First-principles data

According to r²SCAN, Y2PdPtGa4Al8 [I4/mmm] has a volume of 18.1 Å³ per atom. At the SOGGA11 level, a neutral S vacancy (VS) in Rb₄SSe [P4/mmm] (48-atom supercell) shows a calculated widest gap near the Fermi level of 2.273 eV and a calculated gap between filled and empty levels of 0.928 eV.